Crystal & Space group & Case & Method & Remark & Result \\
\hline
ZrSiO4 & I4_1/amd & F substituting for O (FO), charge 0, spin 1/2, about Cs symmetry, nucleus: F with 1 Si at 1.65 Å and 1 Zr at 2.28 Å, part of the defect, 2.83 Å from the atom with the most spin & PBEsol on HSE06 geometries & this charge is never the stable one; in a test radical the isotropic part was over 25% off the all-electron value & isotropic ¹⁹F hyperfine coupling constant 617 MHz; anisotropic hf coupling A_aniso of ¹⁹F (A∥ = A_iso + 2A_aniso) 18.7 MHz \\
Si2N2O & Cmc21 & F on O's site next to F on O's site, charge -1, spin 1/2, about Cs symmetry, nucleus: F with 2 Si at 1.89 to 1.92 Å, part of the defect, 1.89 Å from the atom with the most spin & PBEsol on HSE06 geometries & this charge is never the stable one; in a test radical the isotropic part was over 25% off the all-electron value & isotropic ¹⁹F hyperfine coupling constant 368 MHz; anisotropic hf coupling A_aniso of ¹⁹F (A∥ = A_iso + 2A_aniso) 145 MHz \\
hafnon (HfSiO4) & - & F–N complex (FO–NO), charge -1, spin 1/2, about Cs symmetry, nucleus: F with 2 Hf at 2.04 to 2.29 Å, part of the defect, 2.57 Å from the atom with the most spin & DD-PBE0 on HSE06 geometries & this charge is never the stable one & isotropic ¹⁹F hyperfine coupling constant -4.08 MHz; anisotropic hf coupling A_aniso of ¹⁹F (A∥ = A_iso + 2A_aniso) 1.04 MHz; ∫(ρ↑ − ρ↓) dV over the atom's Voronoi cell 0.000 electrons \\
monoclinic Ga2O3 & - & Be–F complex (BeGa–FO), charge +1, spin 1/2, on the Ga site with 4 O at a mean 1.84 Å and the O site with 3 Ga at a mean 1.91 Å, about C1 symmetry, nucleus: F with 1 Be at 1.71 Å, part of the defect, 2.63 Å from the atom with the most spin & DD-PBE0 on HSE06 geometries & - & isotropic ¹⁹F hyperfine coupling constant 8.98 MHz; anisotropic hf coupling A_aniso of ¹⁹F (A∥ = A_iso + 2A_aniso) 18.3 MHz; ∫(ρ↑ − ρ↓) dV over the atom's Voronoi cell 0.008 electrons \\